We ran LAK on r2SCAN geometries on an O atom (bonded to 1 In, 1 Ga and 1 Zn; 3.03 Å from the defect) at interstitial H (charge -1; as H on metal; nearest metals Zn at 1.7 Å, Ga at 1.7 Å, Ga at 3.1 Å, In at 3.4 Å and In at 3.4 Å) in amorphous InGaZnO4 (remark: such values missed their lab check; a learned potential made the glass; usually not the lowest form at this charge; includes a lasting rearrangement of the glass) and found that its ¹⁷O C_Q is 5.42 MHz. When an O atom (bonded to 3 In; 2.88 Å from the defect) at an O vacancy (charge +2; the missing O was bonded to 2 In and 1 Zn; nearest metals In at 1.9 Å, Zn at 2.0 Å, In at 2.2 Å, In at 3.0 Å and In at 3.2 Å) in In-Zn-O in the amorphous phase (In:Zn at. ratio 5:1) is calculated with LAK on r2SCAN geometries (remark: such values missed their lab check; a learned potential made the glass; the structure isn't a minimum in HSE06), the ¹⁷O C_Q is 4.35 MHz.